First-principles data

[r2SCAN+rVV10] amorphous Hf58Nb20Y12La10 oxide (remark: a learned potential made the glass): electronic dielectric constant = 4.42, static dielectric constant = 21.9
[r2SCAN+rVV10] a-Ge28Sb16Te29Se27 (at.%) (remark: a learned potential made the glass): electronic dielectric constant = 14.4, static dielectric constant = 28.3